Calculated properties

When CaV2O4 (No. 160) is calculated with r2SCAN+U, the bulk over shear modulus is 3.22, the longitudinal sound speed is 7.23 km/s, the transverse sound speed is 3.39 km/s, the mean sound speed is 3.81 km/s, the Debye temperature is 495 K and the minimum lattice thermal conductivity is 1.5 W/(m K).